Calculated properties

crystal  system  functional  remark  result
amorphous oxide of In and Ga in the atomic ratio 3:1  O atom (bonded to 3 In; 3.10 Å from the defect) at an O vacancy holding two H (charge 0; as two H on metals; the missing O was bonded to 3 In and 1 Ga; nearest metals In at 2.1 Å, Ga at 2.2 Å, In at 2.3 Å, In at 2.4 Å and In at 3.3 Å)  HSE06 on r²SCAN geometries  such values missed their lab check; a learned potential made the glass  nuclear quadrupole coupling constant C_Q of ¹⁷O 5.20 MHz
amorphous In-Ga-Zn-O (In:Ga:Zn = 5:1:3)  O atom (bonded to 3 In and 1 Zn; 3.32 Å from the defect) at an O vacancy with one H 2.5 Å away (charge -1; as H on metal; the missing O was bonded to 2 In, 1 Ga and 1 Zn; the metals nearest to the vacant site are In at 1.8 Å, In at 1.9 Å, In at 2.7 Å, In at 3.3 Å and Ga at 3.6 Å)  r2SCAN meta-GGA  such values missed their lab check; a learned potential made the glass; it may ionize in a larger cell; metals trap two of the electrons, and in HSE06 such forms are almost never as stable as charge +1  nuclear quadrupole coupling constant C_Q of ¹⁷O -1.91 MHz; electric-field-gradient (EFG) asymmetry η 0.13
amorphous In-Ga-Zn-O (In:Ga:Zn = 1:4:1)  O atom (bonded to 1 In, 1 Ga and 1 Zn; 3.21 Å from the defect) at an O vacancy holding two H (charge +2; as one H on metal and a hydroxyl; the missing O was bonded to 1 In, 1 Ga and 2 Zn; nearest metals Zn at 1.9 Å, Zn at 2.0 Å, Ga at 2.2 Å, In at 2.4 Å and Ga at 3.5 Å)  r2SCAN meta-GGA  such values missed their lab check; a learned potential made the glass; the structure isn't a minimum in HSE06  nuclear quadrupole coupling constant C_Q of ¹⁷O 4.47 MHz; electric-field-gradient (EFG) asymmetry η 0.27
amorphous oxide of In and Zn in the atomic ratio 2:1  O atom (bonded to 3 In and 1 Zn; 2.85 Å from the defect) at an O vacancy holding two H (charge +2; as one H on metal and a hydroxyl; the missing O was bonded to 2 In and 2 Zn; nearest metals Zn at 2.2 Å, In at 2.2 Å, Zn at 2.3 Å, In at 2.6 Å and In at 2.9 Å)  LAK on r²SCAN geometries  such values missed their lab check; a learned potential made the glass; includes a lasting rearrangement of the glass  nuclear quadrupole coupling constant C_Q of ¹⁷O -3.61 MHz
amorphous oxide of In and Zn in the atomic ratio 1:5  O atom (bonded to 4 Zn at 1.93 to 2.04 Å), defect-free, quenched sample 5  r2SCAN meta-GGA  such values missed their lab check; a learned potential made the glass; the sign means little, as η is near 1  nuclear quadrupole coupling constant C_Q of ¹⁷O -2.57 MHz; electric-field-gradient (EFG) asymmetry η 0.95
amorphous oxide of Ga and Zn in the atomic ratio 2:1  O atom (bonded to 2 Ga and 2 Zn at 1.89 to 2.05 Å), defect-free, quenched sample 8  r2SCAN meta-GGA  such values missed their lab check; a learned potential made the glass  nuclear quadrupole coupling constant C_Q of ¹⁷O -2.83 MHz; electric-field-gradient (EFG) asymmetry η 0.69
amorphous In-Ga oxide (In:Ga = 2:1)  O atom (bonded to 3 In and 1 Ga; 3.74 Å from the defect) at an O vacancy holding one H (charge -1; as H on metal; the missing O was bonded to 2 In and 1 Ga; nearest metals Ga at 1.5 Å, In at 2.0 Å, In at 2.6 Å, In at 3.2 Å and Ga at 3.2 Å)  HSE06 on r²SCAN geometries  such values missed their lab check; a learned potential made the glass; it may ionize in a larger cell; metals trap two of the electrons, and in HSE06 such forms are almost never as stable as charge +1; the sign means little, as η is near 1  nuclear quadrupole coupling constant C_Q of ¹⁷O 2.44 MHz
amorphous oxide of In and Ga in the atomic ratio 1:2  O atom (bonded to 3 Ga; 3.87 Å from the defect) at interstitial H (charge +1; as a hydroxyl; nearest metals Ga at 2.3 Å, Ga at 2.4 Å, In at 2.8 Å, Ga at 3.0 Å and Ga at 3.0 Å)  LAK on r²SCAN geometries  such values missed their lab check; a learned potential made the glass  nuclear quadrupole coupling constant C_Q of ¹⁷O 5.91 MHz